With DD-RSH-CAM with spin-orbit coupling, we obtain for BaCd2P2 (No. 164) a theoretical minimum direct energy gap less the fundamental gap with the dielectric-dependent range-separated hybrid DD-RSH-CAM of 0.00 eV.
Calculations on CaMn2NiO6 (No. 65) with r2SCAN+U (remark: the magnetic order is undecided) yield a magnetic moment per atom of 0.60 μB/atom.
Calculations on I4Na4SSr (No. 84) with DFT (r2SCAN) yield a magnetic moment per atom of 0.00 μB/atom.
Calculations on Co3Fe2Lu (No. 191) with DFT (r2SCAN) yield a theoretical band-gap energy of 0.00 eV.
With r2SCAN+rVV10, we obtain for Mn2Zn2As2Te (I-4m2) a heat of formation of -0.38 eV atom⁻¹.
Calculations on F4K4MnO (No. 160) with DFT (r2SCAN) yield a ρ_calc of 2.92 g/cm^3 and an atomization energy per atom of 3.96 eV atom⁻¹.
With r2SCAN+U, we obtain for FeO4Rb2Ti (No. 20) a ρ_calc of 3.96 g/cm^3.
Calculations on As3Cu4P5Si (No. 2) with hybrid DFT (HSE06) yield a theoretical Eg^dir of 1.79 eV, a ρ_calc of 4.80 g/cm^3 and a decomposition energy ΔEd (compound minus competing phases) of 23 meV atom⁻¹.